Computed values

Mg2Ir2P (P4/mbm)
functional: r²SCAN+SOC
formation energy per atom: -0.46 eV atom⁻¹

NiAuTe (F-43m)
functional: GGA-PBEsol
lowest zone-center optical phonon frequency (negative if imaginary): 100.1 cm-1
electron-phonon coupling constant λ: 0.813
mean free path le of conduction electrons at 300 K: 3.117 nm

KAgMgSeS (P-1)
functional: r²SCAN
remark: without LO-TO splitting
highest-frequency Γ mode without LO–TO splitting: 376 cm-1

Sn2SiGeO8 (I-4m2)
functional: GGA-PBEsol
lowest zone-center optical phonon frequency (negative if imaginary): 106.6 cm-1
average electronic part of the relative permittivity: 4.289
orientationally averaged refractive index in the long-wavelength limit: 2.071

AgZnGaS3 (Cm)
functional: optB88-vdW
remark: without LO-TO splitting
highest-frequency Γ mode without LO–TO splitting: 365 cm-1

LaGe2NbO8 (I-4)
functional: CAM-B3LYP
bulk modulus K: 197 GPa

NiPtPd8Bi2 (C2/m)
functional: LDA
calculated electronic band gap: 0.00 eV

CaCuZn (Imma)
functional: r²SCAN
DOS within ~0.2 eV of EF: 0.556 states/eV per atom
ħω_p (directional average): 5.960 eV
direction-averaged ρλ: 9.951 10⁻¹⁶ Ω m²